Computed values

r2SCAN meta-GGA gives orthorhombic SnGe3STeSe2 (Amm2) (remark: doubtful: it includes the strain energy of another functional's geometry) a ΔH_f of -0.15 eV per atom.

rev-vdW-DF2 predicts that Ba2BiSb3Se8 (Cm) has a ΔH_f of -0.76 eV per atom.